Calculated properties

monoclinic Pt4CoNiCu8 [P2/m, no. 10] | BEEF-vdW | net magnetization 0.15 μB/atom
orthorhombic magnesium heptaboride [Imma, no. 74] | r²SCAN | formation energy per atom -0.16 eV per atom
orthorhombic VSnS4 [Pmn2_1, no. 31], 2D sheet, layer count 1 | BEEF-vdW (remark: doubtful) | electron work function 6.23 eV
orthorhombic In3Ga2AsSb4(1 0 0) [Imm2, no. 44], film 8.9 angstroms in thickness | AM05 (remark: doubtful: it includes the strain energy of another functional's geometry) | E_surf 0.45 J/m2
orthorhombic La2NTe [Cccm, no. 66], selenium substituting for tellurium (Se_Te), 1 out of 8 | PET-OMat-S (machine-learned potential) | energy of substitution -0.32 eV
trigonal HfWN [P3m1, no. 156] | GGA-PBEsol | theoretical E_g 0.00 eV
Zr3Rh2PdAl2In [Amm2] | DFT-LDA | cell volume per atom 17.1 Å^3/atom
RuAsSe [P21/c], (100) surface, 11.2 Å film | HSE | theoretical E_g 0.69 eV